Simulation summary

a-InGaZnO4, Zn atom (bonded to 4 O at 1.91 to 2.07 Å), defect-free, melt-quenched sample 8 | r2SCAN with semicore states (remark: such values missed their lab check; a learned potential made the glass) | quadrupole coupling C_Q of ⁶⁷Zn 34.5 MHz